Crystal; Symmetry; Case; Theory; Remark; Result
wurtzite Al0.75Sc0.25N with Lu on 12.5% of the cation sites; -; stress-free, one quasi-random Al30Sc12Lu6N48 cell; HSE06 on r²SCAN+rVV10 geometries; this method missed its lab check; computed band gap E_g (counting any defect levels) 4.53 eV
CCl2I⁺ + Br + 2e⁻ channel in electron ionization of gaseous CCl2BrI; -; -; B2GP-PLYP-D3(BJ)//ωB97X-D3(BJ); this method's mean absolute error is over its lab check's limit; reaction threshold energy from thermochemistry at 0 K 9.94 eV
beta-silicon nitride; -; substitutional chromium on the silicon site, net spin 2 μB at charge 0 and 3 μB at charge -1; HISS; -; "generalised configuration coordinate offset ΔQ between the 0 and -1 charge states 1.21 amu^½ Å; maximum atomic displacement between charge states 0 and -1 0.13 angstrom"
HfO2:Ni (Pca2₁, 6.25% cation-site substitution, 3.12% of O sites vacant for charge balance); -; stress-free, one quasi-random Hf30Ni2O62 cell; HSE06; not checked against measurements; computed band gap E_g (counting any defect levels) 4.60 eV
one In atom on free-standing monolayer h-BN with a four-atom hole (one B and its three neighbours); -; -; HSE06+rVV10 on r²SCAN+rVV10 geometries; the same calculation in r2SCAN+rVV10 missed its lab check; "binding strength at the deepest site, measured from the isolated atom (positive if bound) 1.10 eV; E_TS (through-sheet penetration, free atom = 0) 1.69 eV; energy at the most stable site relative to an adatom on the pristine sheet -0.79 eV; saddle-point energy for permeation through the sheet, relative to an adatom on the pristine sheet 1.99 eV"
the gas-phase dissociative electron attachment e⁻ + CrO2H2 → CrO2H⁻ + H; -; -; ωB97M-V//ωB97X-D3(BJ); "not checked against measurements; unsure, as CCSD(T) disagrees; the double hybrid and the other functionals disagree"; reaction threshold energy from thermochemistry at 0 K -1.09 eV
polar o-phase (Pca21) Hf0.5Zr0.5O2 (011) film with 8 layers of metal ions and vacuum on both sides; -; polar axis c, Hf and Zr in alternate planes, with 2 × (O replaced by 2 F) on each face per 37 Å² cell; PBEsol on r²SCAN+rVV10 geometries; not checked against measurements; "energy of the uncleaved crystal above the bulk monoclinic phase (space group P21/c) 55.2 meV per cation; difference in vacuum energy level, positively poled face minus negatively poled face -1.49 eV"
gaseous SiCpH; -; name: (cyclopentadienyl)hydridosilicon; ωB97M-V without VV10//ωB97X-D3(BJ); -; molecular dipole moment 1.03 D
Pt(111)/a-SiO2/Pt(111); -; "O atom (bonded to 2 Si at 1.61 Å with an angle of 144°; 5.1 Å into the amorphous SiO2 from the electrode's outer plane) in a stack"; r2SCAN; "one small model of the interface; the stack has a lower, rebuilt form"; "Bader partial charge q of oxygen (ground state) -1.69 e; screening charge (electrons gained) on the core-hole atom in bands within roughly 1 eV of E_F 0.00"
tungstenite (tungsten disulfide); No. 194; substitutional erbium on the tungsten site; HSE06; "a charge may not be stable; not checked against measurements"; lowest value of q among the stable charge states -3 e
Co + Co system (two neutral atoms in free space); -; lowest electronic state found; scalar-relativistic r²SCAN; -; "highest occupied molecular orbital energy at a separation of 1.2 Å -2.83 eV; highest occupied molecular orbital energy at a separation of 1.3 Å -2.97 eV; highest occupied molecular orbital energy at a separation of 1.4 Å -3.76 eV; highest occupied molecular orbital energy at a separation of 1.5 Å -3.40 eV; highest occupied molecular orbital energy at a separation of 1.6 Å -3.18 eV; highest occupied molecular orbital energy at a separation of 1.8 Å -4.25 eV"
isolated neutral Zn–Ga diatomic system; -; lowest electronic state found, positive if the Ga end is positive; scalar-relativistic r²SCAN; -; "dipole moment with the atoms 1.2 Å apart 0.01 D; dipole moment with the atoms 1.3 Å apart -0.09 D; dipole moment with the atoms 1.4 Å apart -0.21 D; dipole moment with the atoms 1.5 Å apart -0.14 D; dipole moment with the atoms 1.6 Å apart -0.24 D; dipole moment with the atoms 1.8 Å apart -0.37 D"
one titanium atom on free-standing monolayer 1H-MoTe2 with one molybdenum vacancy; -; -; rev-vdW-DF2 on r²SCAN+rVV10 geometries; the same calculation in r2SCAN+rVV10 missed its lab check; "binding strength at the deepest site, measured from the isolated atom (positive if bound) 9.63 eV; energy at the most stable site relative to an adatom on the pristine sheet -7.67 eV"
Mn2(CO)10 adsorbed on α-cristobalite SiO2(101) with 4.9 single silanols per nm²; -; coverage 0.61 per nm², intact; HSE06-D3//r²SCAN+rVV10; the same calculation in r2SCAN+rVV10 missed its lab check; E_slab+ads − E_slab − E_ads,free -0.78 eV
intermediate in the gas-phase ligand-exchange reaction In(CH3)3 + Al(C2H5)3 → In(C2H5)(CH3)2 + Al(C2H5)2(CH3); -; singlet, with both the old and the new bonds; PW6B95-D3(BJ)//ωB97X-D3(BJ); not checked against measurements; H(298 K) − ΣH(free reactants, 298 K) -64.4 kJ/mol
rutile-structured TiO2 with Ti-site co-substitution of 1 Al and 1 Ta per 8-f.u. supercell; -; lowest arrangement found, (001) film at -2% biaxial strain, space group Cm, the ideal rutile cell's axes a ≤ b, single domain at 0 K and fixed strain; LDA; "the same calculation in r2SCAN+rVV10 missed its lab check; the cell is polar, so this may be a frozen ferroelectric's response; r2SCAN+rVV10 missed a lab check of how strain shifts anatase's soft mode; undoped rutile TiO2 comes out much too soft"; "induced out-of-plane polarisation at a field of 1 MV/cm, in the softer sense 7.43 μC/cm²; energy stored per unit volume at a through-thickness field of 1 MV/cm of the softer polarity 3.71 J/cm³"
InGaZnO4 (amorphous); -; "In atom (neighbours O at 2.02, 2.11, 2.11, 2.18 and 2.34 Å; nearest metal Ga at 2.90 Å; 2.34 Å from the defect) at an O vacancy (charge +1; the missing O was bonded to 3 In and 1 Zn; nearest metals Zn at 1.8 Å, In at 2.0 Å, In at 2.3 Å, In at 2.5 Å and Ga at 3.6 Å)"; r2SCAN; "not checked against measurements; a learned potential made the glass; this method's Ga and In couplings were 30 to 70% too small in two measured radicals; the isotropic part lacks core polarization; this form is never the stable one in HSE06"; "isotropic hyperfine interaction with the indium-115 nucleus 265 MHz; principal value of A(¹¹⁵In) with the smallest magnitude 250 MHz; ¹¹⁵In hyperfine coupling tensor principal component (intermediate in magnitude) 251 MHz; ¹¹⁵In A-tensor principal value (largest by absolute value) 294 MHz"
isolated neutral Li–Tc diatomic system; -; lowest electronic state found, classical scattering by the repulsive part of the potential, Li striking Tc at rest, by laboratory energy; scalar-relativistic r²SCAN; not checked against measurements; "stopping cross section due to elastic nuclear collisions at 107 eV 25.5 eV Å²; stopping cross section due to elastic nuclear collisions at 321 eV 40.3 eV Å²; stopping cross section due to elastic nuclear collisions at 1071 eV 58.6 eV Å²; stopping cross section due to elastic nuclear collisions at 3213 eV 67.4 eV Å²"
gaseous Hf(SiMe3)(OMe)3; -; name: trimethoxo(trimethylsilyl)hafnium; ωB97M-V//ωB97X-D3(BJ); -; RMS radius of the orbital vacated by vertical ionization 1.9 angstrom
amorphous In-Ga-Zn oxide (In:Ga:Zn = 1:2:1); -; "O atom (bonded to 1 In, 1 Ga and 1 Zn; 2.49 Å from the defect) at an O vacancy (charge +2; the missing O was bonded to 1 In and 2 Ga; nearest metals Ga at 2.1 Å, In at 2.4 Å, Ga at 2.5 Å, Ga at 3.2 Å and Ga at 3.4 Å)"; r2SCAN; "not checked against measurements; a learned potential made the glass; without the cell's charged background, about 0.2 eV higher per unit of positive charge; with the core hole its sign may differ"; "O 1s binding energy shift in the initial-state approximation, relative to the O mean in the pristine film -0.20 eV; O 1s binding energy shift in the initial-state approximation, relative to the same atom without the defect 0.36 eV"
Cu self-adatom on Cu(100) with 25 at.% Co in the outermost layer; -; -; transition-state theory on RPBE with PBEsol's prefactor; "not checked against measurements; the added element's arrangement is assumed"; "hopping rate per path in the easiest direction at 25 °C 640 s⁻¹; hopping rate per path in the easiest direction at 100 °C 58000 s⁻¹; hopping rate per path in the easiest direction at 250 °C 1e+07 s⁻¹; hopping rate per path in the easiest direction at 400 °C 1.8e+08 s⁻¹"
a-In–Ga–Zn–O with cation ratio In:Ga:Zn = 1:3:2; -; "Ga atom (bonded to 4 O; 3.32 Å from the defect) at an O vacancy holding one H (charge +1; as H on metal; the missing O was bonded to 2 Ga and 1 Zn; nearest metals Ga at 1.7 Å, Zn at 1.9 Å, Ga at 2.1 Å, Ga at 2.9 Å and In at 3.5 Å)"; r2SCAN; "not checked against measurements; a learned potential made the glass; without the cell's charged background, about 0.2 eV higher per unit of positive charge; with the core hole its sign may differ"; "Ga 1s binding energy shift in the initial-state approximation, relative to the Ga mean in the pristine film 0.15 eV; Ga 1s binding energy shift in the initial-state approximation, relative to the same atom without the defect -0.10 eV"
Hf(MeCp)2Me(OMe) adsorbed on Si(100)-(2×1), with one OH and one H on each dimer, and every OH on the same side of the row; -; coverage 0.42 per nm², intact; r²SCAN+rVV10; -; "E_def(surface) 0.29 eV; adsorbate preparation energy 0.16 eV; interaction energy (E_int) of the distorted fragments, adsorbate and surface -1.40 eV; ΔE_c,nl on adsorption (nonlocal dispersion term) -0.53 eV"
heavily doped InGaZnO4 (R3m) in which 1.4×10²¹ titanium atoms per cm³ replace 11.1% of the gallium atoms; -; crystal with Ga and Zn in separate layers, periodic array of neutral dopants, at the undoped r2SCAN lattice, no spin-orbit coupling; r2SCAN; not checked against measurements; height of the Fermi level above the conduction band bottom 1.227 eV
the aqueous cleavage of the Ge-N bond of Ge(OH)3-NHGeH3 (a cluster model of germanium oxynitride) by OH⁻; -; 3 further explicit waters, etchant at 1 mol/L, associative path; ωB97M-V/C-PCM//B3LYP-D4; "this method missed its lab check; the change with temperature is unreliable"; log10 of the per-bond transition state theory rate in s⁻¹ at 80 °C in 1 M etchant 7.1
pristine TiN(100); -; "surface Ti atom (bonded to 5 N, and to O of the adsorbate; 0.1 Å below the adsorbate-free surface's top heavy atom) beside intact adsorbed SiMe3(OEt), coverage 0.86 per nm²"; RPBE ΔSCF on r²SCAN+rVV10 geometries; "its lab check passed, but had no case like this; its calibration, in a metal, may not carry over"; Ti 2p3/2 XPS peak position on a Fermi-referenced binding-energy scale calibrated with one measured line 454.91 eV
OH-covered wurtzite CoO(0001) (5.7 bridging OH/nm²) as a model for the native oxide on Co; -; reaction HfCp(OMe)3 → Hf(C5H5)(OMe)2* + OMe* (HfCp(OMe)3 = (cyclopentadienyl)trimethoxohafnium), 1.40 nm² cell; r²SCAN+rVV10; "other bonds change too; the saddle may be that of another motion"; "Bader charge on the reacting Co atom in the transition state 1.28 e; Bader charge on the reacting Hf atom in the transition state 2.47 e"
ZrO2:Yb (Pca2₁, 6.25% cation-site substitution, 1.56% of O sites vacant for charge balance); -; stress-free, one quasi-random Zr30Yb2O63 cell, uniform polarization reversal with oxygen crossing the cation planes, through Pbcm; HSE06 on r²SCAN+rVV10 geometries; 4f levels left out; computed band gap E_g (at the transition state) 4.56 eV
perovskite SrZrO3; -; (001) film at +2% biaxial strain, space group Pnma, pseudocubic axes a ≤ b; LDA; "the same calculation in r2SCAN+rVV10 missed its lab check; r2SCAN+rVV10 missed a lab check of how strain shifts anatase's soft mode"; "soft-mode frequency along the a axis 129 cm^-1; soft-mode frequency along the b axis 129 cm^-1; soft-mode wavenumber along c 113 cm^-1; soft-mode share of the a-axis lattice permittivity 0.29; soft-mode share of the b-axis lattice permittivity 0.29; soft-mode share of the c-axis lattice permittivity 0.13"
Si(CH3)3(N(CH3)2) on W(110); -; -; detailed balance with unit sticking on r²SCAN+rVV10//rev-vdW-DF2; the same calculation in rev-vdW-DF2 missed its lab check on binding energies; "log10 k_des(200 °C) in s⁻¹ 4.3; log10 k_des(300 °C) in s⁻¹ 6.8; log10 k_des(400 °C) in s⁻¹ 8.5"
IrCp(CO)2 adsorbed on Si-terminated IrSi(011) (axes b < a < c); -; -; optB88-vdW//rev-vdW-DF2; the same calculation in rev-vdW-DF2 missed its lab check on binding energies; "adsorption free energy in the harmonic approximation at 200 °C and 10 Pa -0.56 eV; adsorption free energy in the harmonic approximation at 300 °C and 10 Pa -0.25 eV; adsorption free energy in the harmonic approximation at 400 °C and 10 Pa 0.05 eV"
Ni3Al; Pm-3m; interstitial B, most stable site, B next to 6 Ni, B taken from α-rhombohedral B; r²SCAN+rVV10 on rescaled r²SCAN geometries; "not checked against measurements; run without spin, though r2SCAN would give the crystal moments"; E_sol (no ZPE) -0.84 eV